First-principles data

formula	case	theory	remark	quadrupole coupling C_Q of ⁶⁷Zn [MHz]
InGaZnO4 (amorphous, low density, 4.75 g/cm³)	Zn atom (bonded to 4 O; 3.36 Å from the defect) at interstitial H (charge -1; as a hydroxyl; nearest metals Ga at 2.4 Å, Zn at 2.6 Å, In at 2.6 Å, Ga at 3.0 Å and Ga at 3.1 Å)	HSE06 on r²SCAN geometries	such values missed their lab check; a learned potential made the glass; metals trap two of the electrons, and in HSE06 such forms are almost never as stable as charge +1; includes a lasting rearrangement of the glass	7.2